1. gaseous CrO2Et2, name: diethyldioxochromium: binary-encounter-Bethe (BEB) theory on G0W0 levels//ωB97X-D3(BJ) (remark: not checked against measurements) total electron-impact ionization cross section Q_ion(100 eV) 18.4 Å², total electron-impact ionization cross section Q_ion(200 eV) 15.2 Å², total electron-impact ionization cross section Q_ion(500 eV) 9.23 Å², total electron-impact ionization cross section Q_ion(1000 eV) 5.68 Å²
2. gaseous PH2(NCO), name: (isocyanato)phosphine: binary-encounter-Bethe (BEB) theory on G0W0 levels//ωB97X-D3(BJ) (remark: not checked against measurements) total electron-impact ionization cross section Q_ion(100 eV) 8.58 Å², total electron-impact ionization cross section Q_ion(200 eV) 6.94 Å², total electron-impact ionization cross section Q_ion(500 eV) 4.14 Å², total electron-impact ionization cross section Q_ion(1000 eV) 2.52 Å²
3. gaseous OsCl4, name: osmium tetrachloride: binary-encounter-Bethe (BEB) theory on G0W0 levels//ωB97X-D3(BJ) (remark: not checked against measurements; a ground state's spin is unsure) total electron-impact ionization cross section Q_ion(100 eV) 18.2 Å², total electron-impact ionization cross section Q_ion(200 eV) 14.2 Å², total electron-impact ionization cross section Q_ion(500 eV) 8.19 Å², total electron-impact ionization cross section Q_ion(1000 eV) 4.93 Å²
4. gaseous InCl3(py), name: trichloro(pyridine)indium: binary-encounter-Bethe (BEB) theory on G0W0 levels//ωB97X-D3(BJ) (remark: not checked against measurements) total electron-impact ionization cross section Q_ion(100 eV) 26.0 Å², total electron-impact ionization cross section Q_ion(200 eV) 20.7 Å², total electron-impact ionization cross section Q_ion(500 eV) 12.3 Å², total electron-impact ionization cross section Q_ion(1000 eV) 7.46 Å²
5. gaseous TiCl3Br, name: bromotrichlorotitanium: binary-encounter-Bethe (BEB) theory on G0W0 levels//ωB97X-D3(BJ) (remark: not checked against measurements) total electron-impact ionization cross section Q_ion(100 eV) 16.6 Å², total electron-impact ionization cross section Q_ion(200 eV) 12.8 Å², total electron-impact ionization cross section Q_ion(500 eV) 7.39 Å², total electron-impact ionization cross section Q_ion(1000 eV) 4.44 Å²
6. gaseous SiMe3(nPr), name: trimethyl(propyl)silane: binary-encounter-Bethe (BEB) theory on G0W0 levels//ωB97X-D3(BJ) (remark: not checked against measurements) total electron-impact ionization cross section Q_ion(100 eV) 21.4 Å², total electron-impact ionization cross section Q_ion(200 eV) 16.6 Å², total electron-impact ionization cross section Q_ion(500 eV) 9.52 Å², total electron-impact ionization cross section Q_ion(1000 eV) 5.72 Å²
7. gaseous NiHF, name: fluorohydridonickel: binary-encounter-Bethe (BEB) theory on G0W0 levels//ωB97X-D3(BJ) (remark: not checked against measurements) total electron-impact ionization cross section Q_ion(100 eV) 5.04 Å², total electron-impact ionization cross section Q_ion(200 eV) 4.74 Å², total electron-impact ionization cross section Q_ion(500 eV) 3.31 Å², total electron-impact ionization cross section Q_ion(1000 eV) 2.18 Å²
8. gaseous TiCl3(dmae), name: trichloro(2-dimethylaminoethoxo)titanium: binary-encounter-Bethe (BEB) theory on Hartree-Fock orbitals with an ωB97M-V threshold (remark: not checked against measurements) total electron-impact ionization cross section Q_ion(100 eV) 24.4 Å², total electron-impact ionization cross section Q_ion(200 eV) 19.7 Å², total electron-impact ionization cross section Q_ion(500 eV) 11.7 Å², total electron-impact ionization cross section Q_ion(1000 eV) 7.09 Å²
9. gaseous IF3, name: iodine trifluoride: binary-encounter-Bethe (BEB) theory on G0W0 levels//ωB97X-D3(BJ) (remark: not checked against measurements) total electron-impact ionization cross section Q_ion(100 eV) 7.73 Å², total electron-impact ionization cross section Q_ion(200 eV) 6.82 Å², total electron-impact ionization cross section Q_ion(500 eV) 4.37 Å², total electron-impact ionization cross section Q_ion(1000 eV) 2.74 Å²
10. gaseous InCl3(NH3), name: amminetrichloroindium: binary-encounter-Bethe (BEB) theory on G0W0 levels//ωB97X-D3(BJ) (remark: not checked against measurements) total electron-impact ionization cross section Q_ion(100 eV) 16.8 Å², total electron-impact ionization cross section Q_ion(200 eV) 13.4 Å², total electron-impact ionization cross section Q_ion(500 eV) 7.93 Å², total electron-impact ionization cross section Q_ion(1000 eV) 4.83 Å²
11. gaseous TaEtCl4, name: tetrachloro(ethyl)tantalum: binary-encounter-Bethe (BEB) theory on G0W0 levels//ωB97X-D3(BJ) (remark: not checked against measurements) total electron-impact ionization cross section Q_ion(100 eV) 23.2 Å², total electron-impact ionization cross section Q_ion(200 eV) 17.9 Å², total electron-impact ionization cross section Q_ion(500 eV) 10.3 Å², total electron-impact ionization cross section Q_ion(1000 eV) 6.20 Å²
12. gaseous AsHCl2, name: dichloroarsine: binary-encounter-Bethe (BEB) theory on G0W0 levels//ωB97X-D3(BJ) (remark: not checked against measurements) total electron-impact ionization cross section Q_ion(100 eV) 10.5 Å², total electron-impact ionization cross section Q_ion(200 eV) 7.91 Å², total electron-impact ionization cross section Q_ion(500 eV) 4.45 Å², total electron-impact ionization cross section Q_ion(1000 eV) 2.64 Å²
13. gaseous SiF4(py), name: tetrafluoro(pyridine)silicon: binary-encounter-Bethe (BEB) theory on G0W0 levels//ωB97X-D3(BJ) (remark: not checked against measurements) total electron-impact ionization cross section Q_ion(100 eV) 18.8 Å², total electron-impact ionization cross section Q_ion(200 eV) 16.2 Å², total electron-impact ionization cross section Q_ion(500 eV) 10.1 Å², total electron-impact ionization cross section Q_ion(1000 eV) 6.29 Å²
14. gaseous BMe2(OAc), name: (acetato)dimethylborane: binary-encounter-Bethe (BEB) theory on G0W0 levels//ωB97X-D3(BJ) (remark: not checked against measurements) total electron-impact ionization cross section Q_ion(100 eV) 15.6 Å², total electron-impact ionization cross section Q_ion(200 eV) 12.7 Å², total electron-impact ionization cross section Q_ion(500 eV) 7.57 Å², total electron-impact ionization cross section Q_ion(1000 eV) 4.63 Å²